Calculated properties

r2SCAN+rVV10 run on Si-alloyed polar Pca2₁ HfO2 with Si on 6.25% of cation sites, ε = +2% (biaxial), (111) film, Hf30Si2O64 SQS supercell, uniform P reversal along the tetragonal-mediated path (remark: the polar phase is strongly distorted; the tetragonal structure is distorted) finished: volume per cation site (at the transition state) = 33.60 Å³, calculated band gap (at the transition state) = 4.9 eV
r2SCAN run on amorphous InGaZnO4, O atom (bonded to 1 In, 1 Ga and 1 Zn; 2.73 Å from the defect) at interstitial H (charge -1; as a hydroxyl; nearest metals Zn at 2.3 Å, Ga at 2.3 Å, Ga at 2.5 Å, Ga at 2.6 Å and Zn at 2.9 Å) (remark: not checked against measurements; a learned potential made the glass; it may ionize in a larger cell; metals trap two of the electrons, and in HSE06 such forms are almost never as stable as charge +1; without the cell's charged background, about 0.2 eV higher per unit of positive charge; with the core hole its sign may differ) finished: initial-state O 1s binding-energy shift (relative to its element's mean in the defect-free film) = 0.07 eV, initial-state O 1s binding-energy shift (relative to the same atom without the defect) = 0.01 eV
harmonic transition-state theory on rev-vdW-DF2 run on reaction CN* → C* + N* on Ni-terminated δ-Ni2Si(100) (axes b < a < c) (remark: this method missed its lab check on barriers; the surface itself rearranges; a much lower path may exist) finished: log10 of the forward rate constant in s⁻¹ (200 °C) = -17.4, log10 of the forward rate constant in s⁻¹ (300 °C) = -12.2, log10 of the forward rate constant in s⁻¹ (400 °C) = -8.5, log10 of the backward rate constant in s⁻¹ (300 °C, per site at unit coverages) = 0.9
ωB97X-D3(BJ) run on gaseous W(NH2)2⁻, quartet, anion of: diamidotungsten finished: Hirshfeld charge on the W atom = -0.34 e, Hirshfeld charge on each amido ligand = -0.33 e, Hirshfeld spin population on the W atom = 2.90, Hirshfeld spin population on each amido ligand = 0.05
PBEsol run on perovskite-type SrHfO3, (111) film biaxially strained by +2%, P21/c structure, pseudo-cubic cell with a ≤ b ≤ c, single domain, clamped at constant strain, 0 K (remark: not checked against measurements) finished: permittivity between fields of ±1 MV/cm (normal to the film) = 29.9, polarization induced by 1 MV/cm (normal to the film) = 2.56 μC/cm², energy density stored at 1 MV/cm (normal to the film) = 1.27 J/cm³
ωB97X-D3(BJ) run on transition structure for gas-phase silyl-group transfer between RhCl(PF3)2 and Si2H6 to form Rh(SiH3)(PF3)2 and SiH3Cl, singlet channel, step 1 out of 2 finished: Rh-Cl distance (bond that the reaction breaks) = 2.34 Å, Rh-Cl Mayer bond order (bond that the reaction breaks) = 0.79, Si-Si distance (bond that the reaction breaks) = 2.43 Å, Si-Si Mayer bond order (bond that the reaction breaks) = 0.70, Rh-Si distance (bond that the reaction forms) = 2.59 Å, Rh-Si Mayer bond order (bond that the reaction forms) = 0.44
LDA run on polar Pca2₁ ZrO2 with cation-site fractions of 6.25% Y and 6.25% Ta, (001) growth plane, +2% biaxial strain, disorder represented by a single quasi-random Zr28Y2Ta2O64 supercell (remark: not checked against measurements) finished: lattice constant a = 5.320 Å, lattice constant b = 5.124 Å, lattice constant c = 4.972 Å
PBE0-D3(BJ)//ωB97X-D3(BJ) run on the gas-phase ion-pair formation e⁻ + MoOBr → MoBr⁺ + O⁻ + e⁻ (remark: not checked against measurements) finished: thermochemical threshold energy at 0 K = 12.62 eV
rev-vdW-DF2 run on the reaction Rh(C2H4)2(acac)* → Rh(CH3C(O)CHC(CH2)O)(C2H4)2* + H* on Rh(211), acac: acetylacetonate (remark: this method missed its lab check) finished: activation barrier from the adsorbed reactant = 0.34 eV, energy of the transition state relative to the gas-phase reactant = -2.42 eV
r2SCAN + a Boltzmann size-effect model run on tetragonal Al5Ni2Zr (I4/mmm), (111)-oriented single crystal, current direction [1-10], completely diffuse boundary scattering at the surfaces (remark: not checked against measurements; its bulk resistivity comes from a calculation that missed its lab check) finished: square-wire resistivity at 295 K (5 nm wide) = 35.9 μΩ cm, square-wire resistivity at 295 K (10 nm wide) = 23.7 μΩ cm, square-wire resistivity at 295 K (20 nm wide) = 17.2 μΩ cm
r2SCAN+rVV10 run on a 3-layer stack of BN in Ab Ca Ab stacking, sites lettered from the bottom, anions in capitals (remark: not checked against measurements) finished: valence band maximum relative to the vacuum above (at 0.95 of the way from Γ to K) = -6.013 eV, share of the valence band maximum on layer 1 from the bottom = 12 %, share of the valence band maximum on layer 2 from the bottom = 77 %, share of the valence band maximum on layer 3 from the bottom = 12 %, conduction band minimum relative to the vacuum above (at M) = -0.984 eV, share of the conduction band minimum on layer 1 from the bottom = 28 %
rev-vdW-DF2//r2SCAN+rVV10 run on a-SiO2 with an OH site density of 4.1 sites/nm², MoO2Cl2 adsorbed on a full inhibitor layer of 2,2,6,6-tetramethyl-3,5-heptanedione (enol) (bound by Hthd + OH* → C11H19O2* + H2O; 1.4 per nm²), less one molecule per cell,, 1.45 nm² of surface per supercell (remark: not checked against measurements; one patch of a glass that a learned potential made; the slab has a lower form) finished: molecular adsorption energy (negative if bound) = -0.78 eV
transition-state theory on HSE06-D3(BJ)//r2SCAN+rVV10 run on (0001) surface of β-Si3N4 with 6.0 OH and 6.0 NH groups per square nanometre, trichloro(cyclopentadienyl)hafnium adsorbed, 1.50 nm² of surface per supercell (remark: not checked against measurements; includes a surface proton's move; the slab has a lower form) finished: Arrhenius activation energy of molecular desorption (250 °C) = 1.22 eV, log10 of the rate constant of molecular desorption in s⁻¹ (150 °C) = 4.3, log10 of the rate constant of molecular desorption in s⁻¹ (250 °C) = 7.1, log10 of the rate constant of molecular desorption in s⁻¹ (350 °C) = 8.9, log10 of the rate constant of molecular desorption in s⁻¹ (450 °C) = 10.3
r2SCAN+rVV10 run on monoclinic HfO2 (-111), hydroxylated to 2.3 terminal and 2.3 bridging OH per nm², with 4.6 HCl adsorbed per nm², periodic surface cell, 1.31 nm² in area finished: mean Bader charge (added H bonded to 1 O) = 0.64 e, mean H-O bond length (added H bonded to 1 O) = 0.982 Å
HSE06+rVV10 on r2SCAN+rVV10 geometries run on single Ir atom on unsupported graphene with a six-carbon hole (one ring) functionalized with H, one per rim atom on all 6 rim atoms (remark: the same calculation in r2SCAN+rVV10 missed its lab check; a lower state that displaces an atom of the sheet isn't counted) finished: binding energy (at its deepest site, against the free atom, positive if bound) = 1.85 eV, energy relative to an adatom on the pristine sheet (at its deepest site) = -0.68 eV
rev-vdW-DF2 run on HN(CH3)2(ads) → N(CH3)2(ads) + H(ads) on HfSi(210) (Si termination, b < c < a setting) finished: N-H distance in the transition state (breaking bond) = 1.59 Å, magnitude of the transition state's imaginary frequency (rigid slab) = 761 cm-1, net Bader charge on the adsorbate in the transition state = -0.63 e, zero-point correction to the forward barrier = -0.24 eV